Computed values

- AuAl₂ (purple gold) (#225): RPBE on rescaled r2SCAN geometries bulk DOS at the Fermi level 0.309 states/(eV atom)